Computed values

| Formula | experiment | Functional | Remark | Result |
|---|---|---|---|---|
| Os (101̄1)/4H SiC (112̄0) interface | - | r2SCAN+rVV10 with HSE06 band edges | this method failed a lab check: a barrier's change between two metals on one substrate | electron injection barrier 1.91 eV; hole injection barrier 1.23 eV |
| Rh (111)/corundum-type Al₂O₃ (0001) | - | r2SCAN+rVV10 with HSE06 band edges | - | electron injection barrier 5.54 eV |
| Pt (110)/Li₃Sb (110) interface, fit 3 | - | r2SCAN+rVV10 with HSE06 band edges | this method failed a lab check: a barrier's change between two metals on one substrate | electron injection barrier 0.754 eV; hole injection barrier 0.275 eV |
| Tl (101̄0) contact to single-layer MoSSe (S side down) | - | r2SCAN+rVV10 with HSE06 band edges | this method failed a lab check: a barrier's change between two contacts, against spectra | electron injection barrier 0.187 eV; hole injection barrier 1.76 eV |
| Ag/CdS (0001̄) contact | Ag on CdS: Schottky barrier for electrons = 0.56 eV (300 K, n-type, highest reported value) | r2SCAN with HSE06 band edges | this method failed a lab check: a barrier's change between two contacts on one III–V crystal; this method failed a lab check: a barrier's change between two nitrides or other such compounds on Si or Ge | electron injection barrier 0.257 eV; hole injection barrier 1.91 eV |
| RuO₂ (101)/SrWO₄ (101) interface | - | r2SCAN+rVV10 with HSE06 band edges | this method failed a lab check: a barrier's change between two metals on one substrate | electron injection barrier 2.96 eV; hole injection barrier 2.99 eV |
| R-3m MoB2(10-14) on P63mc ZnS(10-10) | - | r2SCAN+rVV10 with HSE06 band edges | this method failed a lab check: a barrier's change between two metals on one substrate | electron injection barrier 1.51 eV; hole injection barrier 1.93 eV |
| Rh (110)/MgO (100) interface, fit 2 | - | r2SCAN+rVV10 with HSE06 band edges | this method failed a lab check: a barrier's change between two metals on one substrate | electron injection barrier 3.43 eV; hole injection barrier 3.27 eV |
| monolayer WS2 on VSe2 | - | r2SCAN+rVV10 with HSE06 band edges | this method failed a lab check: a barrier's change between two contacts, against spectra | electron injection barrier 1.31 eV; hole injection barrier 0.755 eV |
| Ta₂C (011̄1)/cubic ZnS (110) interface | - | r2SCAN+rVV10 with HSE06 band edges | this method failed a lab check: a barrier's change between two metals on one substrate | electron injection barrier 0.953 eV; hole injection barrier 2.45 eV |
| VN/GaP (001) contact | - | r2SCAN with HSE06 band edges | this method failed a lab check: a barrier's change between two contacts on one III–V crystal; this method failed a lab check: a barrier's change between two nitrides or other such compounds on Si or Ge | electron injection barrier 1.35 eV; hole injection barrier 0.886 eV |
| Mg (101̄0)/rhombohedral GeTe (112̄0) interface | - | r2SCAN+rVV10 with HSE06 band edges | this method failed a lab check: a barrier's change between two metals on one substrate | electron injection barrier 0.477 eV |
| Ni₃Si/Ge (001) contact | - | r2SCAN with HSE06 band edges | - | electron injection barrier 0.625 eV; hole injection barrier 0.0277 eV |
| Im-3m V(100) on P63mc AlN(10-10) | - | r2SCAN+rVV10 with HSE06 band edges | this method failed a lab check: a barrier's change between two metals on one substrate | electron injection barrier 1.73 eV; hole injection barrier 3.91 eV |
| CoSi (100)/MgO (100) interface | - | r2SCAN+rVV10 with HSE06 band edges | this method failed a lab check: a barrier's change between two metals on one substrate | electron injection barrier 3.31 eV; hole injection barrier 3.38 eV |
| Pmn21 WTe2(001) on P63mc GaN(10-10) | - | r2SCAN+rVV10 with HSE06 band edges | this method failed a lab check: a barrier's change between two metals on one substrate | electron injection barrier 1.55 eV; hole injection barrier 1.65 eV |
| Ag/ZnS (110) contact | Ag on ZnS: Schottky barrier for electrons = 1.65 eV (300 K) | r2SCAN with HSE06 band edges | this method failed a lab check: a barrier's change between two contacts on one III–V crystal; this method failed a lab check: a barrier's change between two nitrides or other such compounds on Si or Ge | electron injection barrier 1.61 eV; hole injection barrier 1.75 eV |
| NbS₂ contact to single-layer PtSe₂ | - | r2SCAN+rVV10 with HSE06 band edges | this method failed a lab check: a barrier's change between two contacts, against spectra | electron injection barrier 1.57 eV; hole injection barrier 0.167 eV |
| NbIr (101)/CaO (100) interface | - | r2SCAN+rVV10 with HSE06 band edges | this method failed a lab check: a barrier's change between two metals on one substrate | electron injection barrier 1.91 eV; hole injection barrier 3.40 eV |
| Pnma Co2Si(100) on Fd-3m C(110), fit 2 | - | r2SCAN+rVV10 with HSE06 band edges | this method failed a lab check: a barrier's change between two metals on one substrate | electron injection barrier 4.17 eV; hole injection barrier 1.14 eV |
| 1T'-MoTe₂ (001)/YPO₄ (100) interface | - | r2SCAN+rVV10 with HSE06 band edges | this method failed a lab check: a barrier's change between two metals on one substrate | electron injection barrier 4.13 eV; hole injection barrier 3.75 eV |
| Mo (100)/rhombohedral Al₂O₃ (011̄2) interface | - | r2SCAN+rVV10 with HSE06 band edges | this method failed a lab check: a barrier's change between two metals on one substrate | electron injection barrier 3.35 eV; hole injection barrier 4.84 eV |
| Ag₃Sn (100)/Cu₂O (111) interface | - | r2SCAN+rVV10 with HSE06 band edges | this method failed a lab check: a barrier's change between two metals on one substrate | electron injection barrier 0.837 eV; hole injection barrier 1.11 eV |
| Pt (111)/hexagonal MoS₂ (0001) interface | Pt on MoS2: Schottky barrier for electrons = 0.23 eV (few-layer, n-type, at flatband voltage, approximate, temperature-dependent transistor measurements) | r2SCAN+rVV10 with HSE06 band edges | this method failed a lab check: a barrier's change between two metals on one substrate | electron injection barrier 0.836 eV; hole injection barrier 0.610 eV |
| I41/amd MoB(001) on I4/mmm SnF4(001) | - | r2SCAN+rVV10 with HSE06 band edges | this method failed a lab check: a barrier's change between two metals on one substrate | electron injection barrier 0.0599 eV; hole injection barrier 5.48 eV |
| P63/mmc Ti3AlC2(0001) on Pmc21 AlGaN2(010) [wurtzite (10-10)], fit 4 | - | r2SCAN+rVV10 with HSE06 band edges | this method failed a lab check: a barrier's change between two metals on one substrate | electron injection barrier 1.70 eV; hole injection barrier 2.69 eV |
| Zr₂Si (101)/ZnO (101̄0) interface | - | r2SCAN+rVV10 with HSE06 band edges | this method failed a lab check: a barrier's change between two metals on one substrate | electron injection barrier -0.134 eV; hole injection barrier 2.66 eV |
| P63/mmc Co(10-11) on I-43d Th3P4(110) | - | r2SCAN+rVV10 with HSE06 band edges | this method failed a lab check: a barrier's change between two metals on one substrate | electron injection barrier -0.207 eV; hole injection barrier 0.753 eV |
| Rh(111) on La2SiO5(100) (X1 oxyorthosilicate structure) | - | r2SCAN+rVV10 with HSE06 band edges | - | electron injection barrier 3.11 eV |
| Pt (111)/SiC₂N₄ (111) interface | - | r2SCAN+rVV10 with HSE06 band edges | this method failed a lab check: a barrier's change between two metals on one substrate | electron injection barrier 3.42 eV; hole injection barrier 2.14 eV |
| Fd-3m PrPt2(111) on P-3m1 BaMg2Sb2(0001) | - | r2SCAN+rVV10 with HSE06 band edges | this method failed a lab check: a barrier's change between two metals on one substrate; 4f levels left out | electron injection barrier 0.601 eV; hole injection barrier 0.565 eV |
| Cu (110) contact to single-layer α-In₂Se₃ (tetrahedral In down) | - | r2SCAN+rVV10 with HSE06 band edges | this method failed a lab check: a barrier's change between two contacts, against spectra | electron injection barrier 0.183 eV; hole injection barrier 1.36 eV |